Simulation summary

compound & functional & remark & Schottky barrier Φ$_{n}$ [eV] & Schottky barrier Φ$_{p}$ [eV] \\
\hline
Ca$_{5}$Ge$_{3}$/Ge (111) contact & r2SCAN with HSE06 band edges & - & 0.627 & 0.0261 \\
hexagonal LiPd (0001)/trigonal GaPO$_{4}$ (10$\bar{1}$2) Schottky contact & r2SCAN+rVV10 with HSE06 band edges & this method failed a lab check: a barrier's change between two metals on one substrate & 1.03 & 5.68 \\